DFT results

intermetallic La₃Ga [P6₃/mmc] / r²SCAN / bulk modulus K 40 GPa
intermetallic LaMnGa₆ [P4/mmm] / r²SCAN / reflectance (λ = 450 nm) 59 % / reflectance (λ = 550 nm) 58 % / reflectance (λ = 633 nm) 60 % / reflectance (λ = 650 nm) 60 %
calcium bismuth antimonide Ca₈BiSb₅ [I4̄] / r²SCAN+rVV10 / single-crystal elastic constant C16 -2.7 GPa
intermetallic HfNiGa [P6̄2c] / r²SCAN / formation energy -0.7 eV/atom
lanthanum zinc bismuth oxide LaZnBiO [P4/nmm] / r²SCAN / La 5d orbital occupancy per atom 1.3 / centre of gravity of the occupied La 5d states with respect to the top of the valence band -4.63 eV / La 4f orbital occupancy per atom 0.2 / centre of gravity of the occupied La 4f states with respect to the top of the valence band -3.69 eV / Zn 3d orbital occupancy per atom 10 / centre of gravity of the occupied Zn 3d states with respect to the top of the valence band -7.90 eV
Sb₂O₂(SO₄) [P2₁2₁2] / r²SCAN+rVV10 / O 2p orbital occupancy per atom 4.9 / centre of gravity of the occupied O 2p states with respect to the top of the valence band -3.30 eV
bismuth magnesium oxide BiMgO₃ [P2₁/c] / r²SCAN / first-order pressure coefficient of the electronic gap 15.6 meV/GPa / calculated slope of Eg versus the natural logarithm of volume -2.17 eV / incompressibility K 139 GPa
bismuth indium oxide BiInO₃ [C2/c] / r²SCAN / electric field gradient Vzz at Bi -52.4 ×10²¹ V/m² / asymmetry parameter η of the Bi EFG tensor 0.39 / absolute value of eQV_zz/h at the bismuth nucleus 534 MHz / max. NQR freq. (Bi) 87.9 MHz
BaLaPd2Ga2 [P-3m1] / r²SCAN / barium 5d density of states at the Fermi energy per eV per barium atom 0.50 / lanthanum 5d density of states at the Fermi energy per eV per lanthanum atom 0.75 / lanthanum 4f density of states at the Fermi energy per eV per lanthanum atom 0.10 / palladium 4d density of states at the Fermi energy per eV per palladium atom 0.22 / gallium 4s density of states at the Fermi energy per eV per gallium atom 0.038 / gallium 4p density of states at the Fermi energy per eV per gallium atom 0.85
C₂₂H₂₄O₂ [P1̄] / r²SCAN+rVV10 / shortest C–H distance 1.08 Å / shortest C–O distance 1.23 Å / minimum C–C interatomic distance 1.38 Å
barium rhodium silicide Ba₃Rh₄Si₁₆ [I4/mmm] / r²SCAN / real part of the dielectric function at 633 nm -1.1 / ε″(633 nm) 17
indium titanium selenide InTi₄Se₈ [F4̄3m] / r²SCAN / magnetic moment per atom 0.0 Bohr magnetons per atom
calcium gallium oxide Ca₃GaO [Pm3̄m] / r²SCAN / volume per atom 22 Å³/atom
Al₂Te₂O₇ [C2/c] / r²SCAN / energy offset between the first and second valence bands 0.27 eV
ordered SnTe₀.₇₅S₀.₂₅ [R3̄m] / r²SCAN+rVV10 / volume per atom 30 Å³/atom
LiPaAsO [P4/nmm] / r²SCAN / Im ε_inter at ħω = 0.5 eV 29 / Im ε_inter at ħω = 0.75 eV 12 / Im ε_inter at ħω = 1 eV 6.2 / Im ε_inter at ħω = 1.25 eV 5.7 / Im ε_inter at ħω = 1.5 eV 5.8 / Im ε_inter at ħω = 2 eV 4.9